First-principles data

InAu2AsSe4 [P1, #1]; r2SCAN meta-GGA; ΔHf: -0.20 eV/atom
Na2HOCl [P21/m]; DFT (PBEsol); ΔHf: -1.56 eV/atom